At the r2SCAN+rVV10//rev-vdW-DF2 level, cyclo[C(CHCH3)CHCHCHCH](ads) → cyclo[C(CHCH3)CCHCHCH](ads) + H(ads) over Si-terminated NiSi2 (111) (remark: the same calculation in rev-vdW-DF2 missed its lab check) shows an activation barrier relative to the adsorbed reactant of 1.61 eV and a transition-state energy relative to the gas-phase reactant of -0.84 eV.

At the rev-vdW-DF2 level, the reaction Ru(chd)* → Ru(cyclo[CH2CHCHCHCHCH])* + H* on Ru(0001) (chd: 1,3-cyclohexadiene) (remark: this method missed its lab check; the barrier may be too low, as DFT didn't follow the whole path) shows an activation barrier relative to the adsorbed reactant of 0.55 eV.

According to optB88-vdW//rev-vdW-DF2, CNH* → CN* + H* on the Si-terminated C54-TiSi2(111) surface (remark: the same calculation in rev-vdW-DF2 missed its lab check; the surface itself rearranges) has an activation barrier relative to the adsorbed reactant of 1.09 eV.

At the optB88-vdW//rev-vdW-DF2 level, the reaction AlI* → Al* + I* on Al/Sc-terminated Al3Sc(111) (remark: the same calculation in rev-vdW-DF2 missed its lab check) shows an activation barrier relative to the adsorbed reactant of 0.02 eV and a transition-state energy relative to the gas-phase reactant of -2.06 eV.

At the r2SCAN+rVV10//rev-vdW-DF2 level, Ta(NH3)Br3(ads) → Ta(NH3)Br2(ads) + Br(ads) on ε-TaN(10-11) (N termination) (remark: the same calculation in rev-vdW-DF2 missed its lab check) shows an activation barrier relative to the adsorbed reactant of 0.20 eV.

At the rev-vdW-DF2 level, the loss of one H atom from adsorbed CH2CCH to the Co/Si-terminated CoSi2(110) surface, leaving CHCCH* and H* (remark: this method missed its lab check) shows an activation barrier relative to the adsorbed reactant of 1.06 eV.

At the r2SCAN+rVV10//rev-vdW-DF2 level, the reaction Rh(C2H4)2(Cp)* → Rh(C2H4)(Cp)* + C2H4* on Rh(111) precovered with 5.1 H per nm² (1.57 nm² of surface per periodic cell) (remark: the same calculation in rev-vdW-DF2 missed its lab check on clean surfaces' barriers; a lower path, on which other bonds change too, may exist; only an estimate, as no saddle converged; the slab's lower magnetic state isn't used) shows an activation barrier relative to the adsorbed reactant of 1.33 eV and an ETS(covered) − ETS(clean), both relative to the gas phase of -0.22 eV.

At the rev-vdW-DF2 level, CNH* dissociation to NH* and C* over Si-terminated tetragonal MoSi2 (112) (remark: this method missed its lab check; the barrier may be too low, as DFT didn't follow the whole path) shows an activation barrier relative to the adsorbed reactant of 1.03 eV.

According to RPBE//rev-vdW-DF2, AlBrCl(a) → AlBr(a) + Cl(a) on the Al-terminated (110) face of Al3Ta has an activation barrier relative to the adsorbed reactant of 0.50 eV.

According to rev-vdW-DF2, Mo((CH3)3CN)Cl2(ads) → MoCl2(ads) + (CH3)3CN(ads) on Mo(110) (remark: this method missed its lab check; a bond is so stretched that an adsorbate may be little more than its pieces) has an activation barrier relative to the adsorbed reactant of 0.54 eV.

At the rev-vdW-DF2 level, the reaction Mo(NH)F6* → Mo(NH)F5* + F* on Mo/N-terminated β-Mo2N(001) (remark: this method missed its lab check) shows an activation barrier relative to the adsorbed reactant of 0.13 eV.

At the rev-vdW-DF2 level, the SiH3SiH* → SiH3* + SiH* reaction on nickel-terminated δ-Ni2Si(100) (axes b < a < c) (remark: this method missed its lab check) shows an activation barrier relative to the adsorbed reactant of 0.26 eV.

According to r2SCAN+rVV10//rev-vdW-DF2, the loss of one F atom from adsorbed Rh(C2H5)F3 to the Al/Rh-terminated RhAl(110) surface, leaving Rh(C2H5)F2* and F* (remark: the same calculation in rev-vdW-DF2 missed its lab check) has an activation barrier relative to the adsorbed reactant of 0.43 eV.

At the optB88-vdW//rev-vdW-DF2 level, the reaction CHCHCCHCHC* → CCHCHC* + C2H2* on W(110) (remark: the same calculation in rev-vdW-DF2 missed its lab check) shows an activation barrier relative to the adsorbed reactant of 0.39 eV.

According to r2SCAN+rVV10//rev-vdW-DF2, SiBr2Cl2(a) → SiBrCl2(a) + Br(a) on the Si-terminated (110) face of Mo5Si3 (remark: the same calculation in rev-vdW-DF2 missed its lab check; DFT didn't follow the whole path) has an activation barrier relative to the adsorbed reactant of 0.49 eV and a transition-state energy relative to the gas-phase reactant of -0.01 eV.

According to rev-vdW-DF2, the reaction CH3CH2OH* → CH3CH2O* + H* on Cu(111) (remark: this method missed its lab check) has an activation barrier relative to the adsorbed reactant of 1.12 eV and a transition-state energy relative to the gas-phase reactant of 0.63 eV.